Simulation summary

compound, symmetry, case, theory, result
tetragonal AlFeSr2O6, "P4/mmm, #123", -, r²SCAN, net spin moment 0.37 μB per atom
orthorhombic CdCa2P2, "Cmc2_1, #36", -, "r2SCAN, without spin-orbit coupling, at 300 K", "m*_DOS,e 0.76 m₀; hole DOS mass 0.63 m₀"
CaHf2OsIr2, P-3m1, -, r²SCAN, E_form -0.64 eV/atom
trigonal Bi7Ge8IrTe20, "P3m1, #156", no spin, r2SCAN+D4, E_form -0.13 eV/atom
orthorhombic CuZrSi(112) slab, "Pnma, #62", -, r²SCAN, vacuum work function 4.19 eV
tetragonal ordered Mg0.8Zn0.2S, "I-4, #82", -, r²SCAN, elastic shear modulus 23 GPa; tensile modulus 62 GPa
orthorhombic IrTiZr(100) slab, "Imma, #74", -, r²SCAN, surface energy γ 2.34 J m-2
Ag2CdGeTe2Se2, C2, (100) surface, r2SCAN+rVV10, surface energy γ 0.33 J m-2
rhombohedral Al4CdAs3PSe, "R3m, #160", -, DD-r2SCANH with spin-orbit coupling, excess of the smallest direct bandgap over the fundamental bandgap at the DD-r2SCANH level 0.37 eV
orthorhombic TaTiSi, "Fmmm, #69", -, r²SCAN, average volume per atom 15.7 Å³ per atom
triclinic Nb2Cu3O8, "P-1, #2", -, HSE06, E_form -1.81 eV/atom
orthorhombic Cu2GeSe2S(101) slab, "Imm2, #44", -, r²SCAN, surface energy γ 0.30 J m-2
monoclinic HfGa24Si5O48, "P2/m, #10", -, r2SCANh, average volume per atom 10.6 Å³ per atom
orthorhombic AlCuTi, "Imma, #74", -, PBEsol, net spin moment 0.30 μB per atom
Ag2MgGeSe4, I-4, -, r²SCAN, average volume per atom 25.8 Å³ per atom
ZnTiN2, Pna21, -, HSE06, computed smallest valence-to-conduction band separation at the same k-point 3.99 eV